Simulation summary

HSE06 run on Li6CdGe3Te2Se4S4 (space group C2) finished: computed band gap = 2.72 eV
r2SCAN+rVV10 run on BiNb2S4 (space group R-3m) finished: formation energy = -1.09 eV per atom
r2SCAN+U+rVV10 run on PbBiMn2AlO8 (space group C2/m), (100) surface finished: surface energy = 0.33 J/m²
r²SCAN run on YSnSi (space group Cmcm) finished: formation energy = -0.60 eV per atom